DFT results

Task: estimate the SevenNet-0 (machine-learned potential) result for ZrTaCoNi3 (space group Cm) (Cm order with 33% unlike pairs).
Answer: volume per atom 13 Å^3/atom

Task: estimate the r²SCAN+D4 result for GaAu4 (space group I-42m, tetragonal).
Answer: density of states within about 0.2 eV of the Fermi energy 0.362 states/eV per atom

Task: estimate the MVS result for Ta3NaK2O9 (space group P-3m1, trigonal) (-2.4% biaxial strain in the (0001) plane).
Answer: computed Eg (direct) 3.194 eV

Task: estimate the r2SCAN result for Ga4BN4As (space group R3m, rhombohedral) (at 1 GPa).
Answer: density of states within about 0.2 eV of the Fermi energy 0.111 states/eV per atom

Task: estimate the rev-vdW-DF2 result for NbHf3Se7Te (space group P3m1, trigonal).
Answer: E_f -1.2 eV/atom

Q: What does PBEsol give for FeLa2O4 (space group I4/mmm, tetragonal)?
A: The density of states within about 0.4 eV of the Fermi energy is 0.338 states/eV per atom, the electron spin polarization in an energy window around EF is -51.65 % and the largest on-site spin moment is 2.474 Bohr magnetons.

Q: What does HSEsol give for Co2MnCrZr2 (space group Cmcm, orthorhombic)?
A: The computed band gap is 0.0 eV.

Q: What does r²SCAN+D3(BJ) give for SbSe2 (space group R-3m, rhombohedral)?
A: The lattice constant a is 3.839 Å, the length of lattice vector c is 37.62 Å, the volumetric mass density is 5.805 g/cc and the ⟨dNN⟩ is 2.771 Å.

Q: What does r2SCAN give for cubic potassium hexabromotellurate (space group Fm-3m, cubic) (-3% uniaxial strain along [001], other dimensions held)?
A: The effective mass of electrons is 0.37 m0.

Task: estimate the PET-OMat-S (machine-learned potential) result for PtZr2Si2 (space group Immm, orthorhombic) (remark: without LO-TO splitting).
Answer: maximum zone-center phonon frequency (no LO-TO splitting) 427 cm⁻¹

Task: estimate the optPBE-vdW result for ScGe2BiTe5 (space group P3m1, trigonal).
Answer: E_f -0.4 eV/atom

Task: estimate the PET-MAD-S 1.6 (machine-learned potential) result for Mo3Ti5C2N2 (space group C2, monoclinic).
Answer: volume per atom 13 Å^3/atom

Q: What does LDA (VWN) give for UFe2Si2 (space group I4/mmm) (+1.5% biaxial strain in the (001) plane)?
A: The net magnetization is 0.0 Bohr magnetons per atom.

Q: What does LDA give for C52H46O4 (space group P-1) (remark: doubtful: it includes the strain energy of another functional's geometry)?
A: The E_f is -0.1 eV/atom.

Q: What does LDA (VWN) give for FePd3 (space group P4/mmm)?
A: The net magnetization is 0.0 Bohr magnetons per atom.
Experiment gives FePd3 (Cu3Au type, Pm-3m) a saturation moment per atom of 1.1 μB (atomically ordered, low temperature).

Q: What does LDA give for Sr2LiAl7 (space group P-4m2) (remark: doubtful)?
A: The density of states within about 0.2 eV of the Fermi energy is 0.328 states/eV per atom.

Q: What does HSE06 give for a sheet of Sn4Se3Te?
A: The conduction band minimum below the vacuum level is 3.2 eV.

Task: estimate the PBEsol+DMFT result for CrW2Se4Te2 (space group P3m1, trigonal).
Answer: maximum dynamically screened moment of a d shell in the paramagnetic state 0.194 Bohr magnetons and max. instantaneous d moment 2.136 Bohr magnetons

Task: estimate the r2SCAN result for Cu3AgPt2 (space group P4/mmm, tetragonal).
Answer: bulk modulus B 176 GPa

Task: estimate the r2SCAN result for TaLaBa2O6 (space group C2/m, monoclinic).
Answer: shortest La–neighbor distance in the first coordination shell 2.383 Å and longest La–X distance (X = first-shell neighbor) 2.390 Å

Task: estimate the RPA@r²SCAN result for TiSi2C3 (space group Cmc21, orthorhombic).
Answer: E_f -0.2 eV/atom

Task: estimate the r2SCAN result for ZnMgSSe (space group P2/m, monoclinic).
Answer: shortest Se–neighbor distance in the first coordination shell 2.653 Å and longest Se–X distance (X = first-shell neighbor) 2.692 Å

Q: What does HSE12s give for SnAg2BaSe4 (space group P-42c, tetragonal) (remark: doubtful: the cell's symmetry or starting geometry may have kept it from a lower structure)?
A: The computed band gap is 0.0 eV.
In experiments on SnAg2BaSe4 (orthorhombic, I222), the band gap is 1.42 eV.

Q: What does PBEsol+D3(BJ) give for C4H12F4O2Se2Sn2 (space group P-1, triclinic) (at 1.5 GPa)?
A: The effective mass of electrons is 1.55 m0.